Computed values

With rVV10, we obtain for Ti₂Pt₂Se₅Te₃ (P3m1) an electronic density of states near the Fermi level (within about 0.4 eV) of 0.545 states/eV per atom, a spin polarization near the Fermi level of 9.18 % and a largest single-site spin moment (m_max) of 0.195 μB.
With r2SCAN+rVV10, we obtain for neutral oxygen at an interstitial site (Oᵢ) in Ru₃PtNi₃Ge₄ (P3m1) (calculated in a cell of 33 atoms) an electronic density of states near the Fermi level (within about 0.4 eV) of 0.610 states/eV per atom.